First-principles data

- amorphous InGaZnO4 of low density (5.24 g/cm³), O atom (bonded to 3 In and 1 Ga at 1.89 to 2.29 Å), defect-free, quenched sample 6: LAK on r²SCAN geometries (remark: such values missed their lab check; a learned potential made the glass) NQCC C_Q for ¹⁷O 2.12 MHz